Formula & Space group & Method & Result \\
\hline
LaCa2S3 & Immm & r2SCAN & electron occupation of the 5d subshell per lanthanum atom 2.2; electron occupation of the 4f subshell per lanthanum atom 0.2; occupied La 4f band center relative to the Fermi level -3.61 eV; electron occupation of the 3p subshell per sulfur atom 5.1; occupied S 3p band center relative to the Fermi level -4.57 eV \\
C12H36Cl2MoP4 & I-42m & r2SCAN+rVV10 & electron occupation of the 4d subshell per molybdenum atom 5.3; centroid of the occupied Mo 4d PDOS (E_VBM = 0) -1.71 eV; electron occupation of the 2p subshell per carbon atom 3.6; electron occupation of the 3p subshell per phosphorus atom 2.9; electron occupation of the 1s subshell per hydrogen atom 0.6; centroid of the occupied H 1s PDOS (E_VBM = 0) -6.52 eV \\
CuYPbS3 & Pnma & r2SCAN & electron occupation of the 6s subshell per lead atom 2.0; centroid of the occupied Pb 6s PDOS (E_VBM = 0) -7.47 eV; electron occupation of the 6p subshell per lead atom 1.4; electron occupation of the 4d subshell per yttrium atom 1.9; electron occupation of the 3d subshell per copper atom 9.7; centroid of the occupied Cu 3d PDOS (E_VBM = 0) -1.86 eV \\
ScNi2Cu3 & P6/mmm & r2SCAN & electron occupation of the 3d subshell per scandium atom 1.8; occupied Sc 3d band center relative to the Fermi level -2.47 eV; electron occupation of the 3d subshell per nickel atom 9.0; occupied Ni 3d band center relative to the Fermi level -1.67 eV; electron occupation of the 3d subshell per copper atom 9.7; occupied Cu 3d band center relative to the Fermi level -3.34 eV \\